DFT results

We ran PBEsol on Nb₃In [No. 223] and found that its near-Fermi-level density of states (DOS, window half-width ≈ 0.4 eV) is 1.327 states/eV per atom.
We ran PBEsol on CoRu₂Sb [No. 123] (remark: not the ground state) and found that its near-Fermi-level density of states (DOS, window half-width ≈ 0.4 eV) is 1.402 states/eV per atom, its spin polarisation near the Fermi level is -33.76 % and its maximum atom-resolved spin moment is 1.238 μ_B.
When PtRhCo8 [P21/m] (2 + 2 superlattice) is calculated with SOGGA, the near-Fermi-level density of states (DOS, window half-width ≈ 0.4 eV) is 1.228 states/eV per atom, the spin polarisation near the Fermi level is -46.99 % and the maximum atom-resolved spin moment is 1.717 μ_B.
We ran PBEsol on Mo₂CoCu [No. 25] and found that its near-Fermi-level density of states (DOS, window half-width ≈ 0.4 eV) is 0.790 states/eV per atom and its frequency of the highest optical mode at Γ in the computed cell is 279.8 1/cm.